Computed values

compound, system, theory, remark, result
amorphous In-Zn mixed oxide with a molar In-to-Zn ratio of 1:3, "In atom (neighbours O at 2.16, 2.18, 2.18, 2.20, 2.23 and 2.34 Å; nearest metal Zn at 3.03 Å), defect-free quenched configuration #4", DFT (r2SCAN), not checked against measurements; a learned potential made the glass, initial-state In 1s core-level binding energy shift relative to the In average in the defect-free film -0.04 eV
amorphous In-Ga mixed oxide with a molar In-to-Ga ratio of 3:1, "In atom (with a share of the trapped electrons; neighbours O at 2.09, 2.10, 2.13 and 2.37 Å; nearest metal In at 2.98 Å; 3.73 Å from the defect) at interstitial H (charge -1; as a hydroxyl; nearest metals In at 2.6 Å, In at 2.8 Å, In at 2.8 Å, In at 2.9 Å and Ga at 3.0 Å)", DFT (r2SCAN), "not checked against measurements; a learned potential made the glass; the structure isn't a minimum in HSE06; it may ionize in a larger cell; metals trap two of the electrons, and in HSE06 such forms are almost never as stable as charge +1; includes a lasting rearrangement of the glass; without the cell's charged background, about 0.2 eV higher per unit of positive charge; with the core hole its sign may differ", "initial-state In 1s core-level binding energy shift relative to the In average in the defect-free film 0.44 eV; In 1s binding energy shift in the initial-state approximation, relative to the same atom without the defect 0.43 eV"
underdense amorphous InGaZnO4 of density 4.75 g/cm³, "In atom (with a share of the trapped electrons; neighbours O at 2.20 and 2.35 Å; nearest metal Zn at 3.32 Å; 3.19 Å from the defect) at interstitial H (charge -1; as a hydroxyl; nearest metals Ga at 2.5 Å, Zn at 2.5 Å, Ga at 2.9 Å, Zn at 2.9 Å and Zn at 3.2 Å)", DFT (r2SCAN), "not checked against measurements; a learned potential made the glass; metals trap two of the electrons, and in HSE06 such forms are almost never as stable as charge +1; includes a lasting rearrangement of the glass; without the cell's charged background, about 0.2 eV higher per unit of positive charge; with the core hole its sign may differ", "initial-state In 1s core-level binding energy shift relative to the In average in the defect-free film 0.02 eV; In 1s binding energy shift in the initial-state approximation, relative to the same atom without the defect -0.18 eV"
amorphous indium gallium zinc oxide with an atomic ratio of In:Ga:Zn = 5:1:3, "In atom (bonded to 5 O; 3.80 Å from the defect) at interstitial H (charge -1; as H on metal; nearest metals In at 2.0 Å, In at 2.1 Å, In at 2.3 Å, Zn at 2.8 Å and Ga at 3.4 Å)", DFT (r2SCAN), "not checked against measurements; a learned potential made the glass; usually not the lowest form at this charge; without the cell's charged background, about 0.2 eV higher per unit of positive charge; with the core hole its sign may differ", "initial-state In 1s core-level binding energy shift relative to the In average in the defect-free film -0.02 eV; In 1s binding energy shift in the initial-state approximation, relative to the same atom without the defect 0.05 eV"
amorphous indium gallium zinc oxide with an atomic ratio of In:Ga:Zn = 4:2:3, "In atom (bonded to 5 O; 3.64 Å from the defect) at interstitial H (charge -1; as H on metal; nearest metals In at 1.8 Å, Ga at 2.3 Å, Ga at 2.7 Å, Zn at 2.8 Å and Zn at 3.0 Å)", DFT (r2SCAN), "not checked against measurements; a learned potential made the glass; usually not the lowest form at this charge; without the cell's charged background, about 0.2 eV higher per unit of positive charge; with the core hole its sign may differ", "initial-state In 1s core-level binding energy shift relative to the In average in the defect-free film 0.09 eV; In 1s binding energy shift in the initial-state approximation, relative to the same atom without the defect 0.04 eV"
amorphous In-Ga oxide (In:Ga = 1:2), "In atom (bonded to 5 O; 2.58 Å from the defect) at interstitial H (charge +1; as a hydroxyl; nearest metals Ga at 2.5 Å, In at 2.6 Å, In at 2.6 Å, In at 2.9 Å and In at 2.9 Å)", DFT (r2SCAN), "not checked against measurements; a learned potential made the glass; includes a lasting rearrangement of the glass; without the cell's charged background, about 0.2 eV higher per unit of positive charge; with the core hole its sign may differ", "initial-state In 1s core-level binding energy shift relative to the In average in the defect-free film 0.26 eV; In 1s binding energy shift in the initial-state approximation, relative to the same atom without the defect -0.11 eV"
amorphous indium gallium zinc oxide with an atomic ratio of In:Ga:Zn = 2:1:1, "In atom (bonded to 6 O; 3.86 Å from the defect) at an O vacancy (charge 0; the missing O was bonded to 1 In and 2 Ga; nearest metals In at 1.5 Å, Ga at 1.7 Å, Ga at 2.8 Å, Zn at 3.2 Å and Zn at 3.3 Å)", DFT (r2SCAN), not checked against measurements; a learned potential made the glass; with the core hole its sign may differ, "initial-state In 1s core-level binding energy shift relative to the In average in the defect-free film -0.13 eV; In 1s binding energy shift in the initial-state approximation, relative to the same atom without the defect -0.10 eV"
amorphous In-Ga-Zn oxide (In:Ga:Zn = 2:1:3), "In atom (with a share of the trapped electrons; neighbours O at 2.16, 2.23, 2.27, 2.31 and 2.44 Å; nearest metal Zn at 2.71 Å; 1.89 Å from the defect) at an O vacancy (charge 0; the missing O was bonded to 2 In and 1 Zn; nearest metals Zn at 1.7 Å, In at 1.9 Å, In at 2.1 Å, In at 3.3 Å and Zn at 3.5 Å)", DFT (r2SCAN), not checked against measurements; a learned potential made the glass; it may ionize in a larger cell; with the core hole its sign may differ, "initial-state In 1s core-level binding energy shift relative to the In average in the defect-free film 0.35 eV; In 1s binding energy shift in the initial-state approximation, relative to the same atom without the defect 0.50 eV"
amorphous indium gallium zinc oxide with an atomic ratio of In:Ga:Zn = 3:1:2, "In atom (bonded to 5 O; 3.92 Å from the defect) at an O vacancy holding one H (charge +1; as H on metal; the missing O was bonded to 3 In; nearest metals In at 2.0 Å, In at 2.0 Å, In at 2.2 Å, Ga at 3.5 Å and Zn at 3.7 Å)", DFT (r2SCAN), "not checked against measurements; a learned potential made the glass; without the cell's charged background, about 0.2 eV higher per unit of positive charge; with the core hole its sign may differ", "initial-state In 1s core-level binding energy shift relative to the In average in the defect-free film 0.39 eV; In 1s binding energy shift in the initial-state approximation, relative to the same atom without the defect 0.19 eV"
amorphous indium gallium zinc oxide with an atomic ratio of In:Ga:Zn = 4:1:1, "In atom (bonded to 6 O; 3.75 Å from the defect) at an O vacancy (charge +2; the missing O was bonded to 4 In; nearest metals In at 2.2 Å, In at 2.2 Å, In at 2.7 Å, In at 3.4 Å and In at 3.7 Å)", DFT (r2SCAN), "not checked against measurements; a learned potential made the glass; includes a lasting rearrangement of the glass; without the cell's charged background, about 0.2 eV higher per unit of positive charge; with the core hole its sign may differ", "initial-state In 1s core-level binding energy shift relative to the In average in the defect-free film -0.62 eV; In 1s binding energy shift in the initial-state approximation, relative to the same atom without the defect -0.04 eV"
amorphous indium gallium zinc oxide with an atomic ratio of In:Ga:Zn = 5:1:6, "In atom (with a share of the trapped electrons; neighbours O at 2.06, 2.25 and 2.33 Å; nearest metal In at 2.88 Å; 3.65 Å from the defect) at interstitial H (charge -1; as a hydroxyl; nearest metals Zn at 2.4 Å, Zn at 2.5 Å, In at 2.7 Å, Zn at 2.9 Å and Zn at 3.3 Å)", DFT (r2SCAN), "not checked against measurements; a learned potential made the glass; it may ionize in a larger cell; metals trap two of the electrons, and in HSE06 such forms are almost never as stable as charge +1; without the cell's charged background, about 0.2 eV higher per unit of positive charge; with the core hole its sign may differ", "initial-state In 1s core-level binding energy shift relative to the In average in the defect-free film 0.52 eV; In 1s binding energy shift in the initial-state approximation, relative to the same atom without the defect 0.01 eV"
amorphous In-Zn mixed oxide with a molar In-to-Zn ratio of 1:1, "In atom (with a share of the trapped electrons; neighbours O at 2.13, 2.18, 2.18 and 2.45 Å; nearest metal In at 2.80 Å; 5.24 Å from the defect) at interstitial H (charge -1; as a hydroxyl; nearest metals In at 2.6 Å, In at 2.6 Å, Zn at 2.7 Å, In at 2.7 Å and Zn at 2.7 Å)", DFT (r2SCAN), "not checked against measurements; a learned potential made the glass; the structure isn't a minimum in HSE06; it may ionize in a larger cell; metals trap two of the electrons, and in HSE06 such forms are almost never as stable as charge +1; includes a lasting rearrangement of the glass; without the cell's charged background, about 0.2 eV higher per unit of positive charge; with the core hole its sign may differ", "initial-state In 1s core-level binding energy shift relative to the In average in the defect-free film 0.17 eV; In 1s binding energy shift in the initial-state approximation, relative to the same atom without the defect -0.21 eV"
amorphous indium gallium zinc oxide with an atomic ratio of In:Ga:Zn = 3:2:1, "In atom (bonded to 5 O and 1 H; to 6 O without the defect; 1.79 Å from the defect) at an O vacancy holding one H (charge -1; as H on metal; the missing O was bonded to 2 In and 2 Ga; nearest metals In at 2.0 Å, In at 2.3 Å, Ga at 2.3 Å, Ga at 2.3 Å and In at 2.9 Å)", DFT (r2SCAN), "not checked against measurements; a learned potential made the glass; it may ionize in a larger cell; metals trap two of the electrons, and in HSE06 such forms are almost never as stable as charge +1; without the cell's charged background, about 0.2 eV higher per unit of positive charge; with the core hole its sign may differ", "initial-state In 1s core-level binding energy shift relative to the In average in the defect-free film 0.08 eV; In 1s binding energy shift in the initial-state approximation, relative to the same atom without the defect 0.21 eV"
amorphous indium gallium zinc oxide with an atomic ratio of In:Ga:Zn = 10:1:1, "In atom (neighbours O at 2.13, 2.19, 2.20, 2.23 and 2.26 Å; H at 1.92 Å; nearest metal In at 3.22 Å; 1.92 Å from the defect) at an O vacancy holding one H (charge +1; as H on metal; the missing O was bonded to 2 In, 1 Ga and 1 Zn; nearest metals In at 2.1 Å, Zn at 2.2 Å, In at 2.2 Å, Ga at 2.4 Å and In at 3.6 Å)", DFT (r2SCAN), "not checked against measurements; a learned potential made the glass; without the cell's charged background, about 0.2 eV higher per unit of positive charge; with the core hole its sign may differ", "initial-state In 1s core-level binding energy shift relative to the In average in the defect-free film 0.48 eV; In 1s binding energy shift in the initial-state approximation, relative to the same atom without the defect 0.30 eV"
amorphous form of In2O3, "In atom (with a share of the trapped electrons; neighbours O at 2.18, 2.20, 2.25 and 2.29 Å; nearest metal In at 2.93 Å; 4.2 Å from the defect) at interstitial H (charge -1; as a hydroxyl; nearest metals In at 2.6 Å, In at 2.7 Å, In at 3.0 Å, In at 3.2 Å and In at 3.2 Å)", DFT (r2SCAN), "not checked against measurements; a learned potential made the glass; it may ionize in a larger cell; metals trap two of the electrons, and in HSE06 such forms are almost never as stable as charge +1; includes a lasting rearrangement of the glass; without the cell's charged background, about 0.2 eV higher per unit of positive charge; with the core hole its sign may differ", "initial-state In 1s core-level binding energy shift relative to the In average in the defect-free film 0.44 eV; In 1s binding energy shift in the initial-state approximation, relative to the same atom without the defect 0.42 eV"
amorphous indium gallium zinc oxide with an atomic ratio of In:Ga:Zn = 1:2:1, "In atom (bonded to 5 O; 3.21 Å from the defect) at interstitial H (charge +1; as a hydroxyl; nearest metals Zn at 2.3 Å, Ga at 2.5 Å, In at 2.7 Å, Zn at 2.8 Å and Ga at 3.0 Å)", DFT (r2SCAN), "not checked against measurements; a learned potential made the glass; includes a lasting rearrangement of the glass; without the cell's charged background, about 0.2 eV higher per unit of positive charge; with the core hole its sign may differ", "initial-state In 1s core-level binding energy shift relative to the In average in the defect-free film 0.49 eV; In 1s binding energy shift in the initial-state approximation, relative to the same atom without the defect -0.03 eV"
amorphous In-Ga-Zn oxide (In:Ga:Zn = 3:1:1), "In atom (bonded to 5 O; 2.59 Å from the defect) at an O vacancy holding one H (charge +1; as H on metal; the missing O was bonded to 2 In and 1 Ga; nearest metals Ga at 1.6 Å, In at 2.2 Å, In at 2.6 Å, In at 3.2 Å and In at 3.6 Å)", DFT (r2SCAN), "not checked against measurements; a learned potential made the glass; without the cell's charged background, about 0.2 eV higher per unit of positive charge; with the core hole its sign may differ", "initial-state In 1s core-level binding energy shift relative to the In average in the defect-free film 0.76 eV; In 1s binding energy shift in the initial-state approximation, relative to the same atom without the defect 0.30 eV"
amorphous In-Ga mixed oxide with a molar In-to-Ga ratio of 1:1, "In atom (bonded to 6 O; 3.86 Å from the defect) at an O vacancy (charge 0; the missing O was bonded to 1 In and 2 Ga; nearest metals Ga at 1.4 Å, Ga at 1.6 Å, In at 2.6 Å, In at 3.8 Å and In at 3.9 Å)", DFT (r2SCAN), not checked against measurements; a learned potential made the glass; with the core hole its sign may differ, "initial-state In 1s core-level binding energy shift relative to the In average in the defect-free film -0.20 eV; In 1s binding energy shift in the initial-state approximation, relative to the same atom without the defect -0.06 eV"
amorphous indium gallium zinc oxide with an atomic ratio of In:Ga:Zn = 1:1:2, "In atom (bonded to 5 O; to 6 O without the defect; 3.47 Å from the defect) at an O vacancy holding one H (charge +1; as H on metal; the missing O was bonded to 3 In and 1 Zn; nearest metals Zn at 1.9 Å, In at 2.2 Å, In at 2.3 Å, In at 2.7 Å and Zn at 3.6 Å)", DFT (r2SCAN), "not checked against measurements; a learned potential made the glass; includes a lasting rearrangement of the glass; without the cell's charged background, about 0.2 eV higher per unit of positive charge; with the core hole its sign may differ", "initial-state In 1s core-level binding energy shift relative to the In average in the defect-free film 0.15 eV; In 1s binding energy shift in the initial-state approximation, relative to the same atom without the defect 0.18 eV"
amorphous In-Ga-Zn oxide (In:Ga:Zn = 2:1:2), "In atom (bonded to 5 O; to 6 O without the defect; 2.37 Å from the defect) at an O vacancy holding one H (charge -1; as H on metal; the missing O was bonded to 3 In and 1 Ga; nearest metals Ga at 1.6 Å, In at 2.2 Å, In at 2.4 Å, In at 2.5 Å and Ga at 3.4 Å)", DFT (r2SCAN), "not checked against measurements; a learned potential made the glass; it may ionize in a larger cell; metals trap two of the electrons, and in HSE06 such forms are almost never as stable as charge +1; includes a lasting rearrangement of the glass; without the cell's charged background, about 0.2 eV higher per unit of positive charge; with the core hole its sign may differ", "initial-state In 1s core-level binding energy shift relative to the In average in the defect-free film -0.13 eV; In 1s binding energy shift in the initial-state approximation, relative to the same atom without the defect 0.38 eV"